{"compound": "initially adsorbate-free Al(111) slab with O added at an areal density of 3.6 nm⁻²", "system": "recoil ejection of O from the surface, PKA: outermost O with 3 O–Al bonds to the surface, direction: outward normal, cell: 0.83 nm², temperature: 0 K", "method": "r²SCAN molecular dynamics", "remark": "not checked against measurements", "outward kinetic energy of the emitted oxygen atom far from the surface, estimated for a recoil of 9.299 eV [eV]": 0.04, "outward kinetic energy of the emitted oxygen atom far from the surface, estimated for a recoil of 11.44 eV [eV]": 2.74}